Computed values

As1 Ba1 Sb1 Sr1 Zn1 (Pm) / GGA-PBEsol / V/N: 31.8 A^3/atom
W3Mo intermetallic (Immm) / GGA-PBEsol / V/N: 15.6 A^3/atom
Br1 Co1 O6 Sr1 (P312), -0.5% strain applied along the [0001] axis / GGA-PBEsol (remark: doubtful) / static dielectric constant κ: 13.2
Pd3In (P63/mmc) / GGA-PBEsol / resistivity ρ at 300 K: 20.8 μΩ-cm
Zr2Au3 (P4/nmm) / r²SCAN / V/N: 19.2 A^3/atom
InMnP (indium manganese phosphide) (P4/nmm), constrained to the MgMnP lattice / r²SCAN / min. optical phonon freq. at Γ (imag. as negative): 84.59 cm⁻¹
Cu2 Ge1 Si1 Y1 (I4mm) / GGA-PBEsol / V/N: 15.8 A^3/atom
double perovskite LiLa2NbO6, (001)-plane biaxial strain: +1%, cell clamped out of plane / HSE / theoretical lowest direct bandgap: 5.160 eV
AgTaF6 (silver tantalum fluoride) (R-3m) / r²SCAN / electron band mass: 0.71 mₑ
CdHfSb (P4/nmm), on the lattice of ZnHfSb / PET-OMat-S (machine-learned potential) / min. optical phonon freq. at Γ (imag. as negative): 70.22 cm⁻¹
Bi2 S2 Te1 (C2/m), +1.5% strain applied along the [100] axis / PET-OMat-S+D3(BJ) (machine-learned potential) / V/N: 28.1 A^3/atom
MgZnTiSnO6 (R3) / SG4 (remark: doubtful: it includes the strain energy of another functional's geometry) / energy of mixing ΔE_mix (reference states: Zn2TiSnO6 and Mg2TiSnO6, both in space group R3): -8.656 meV/atom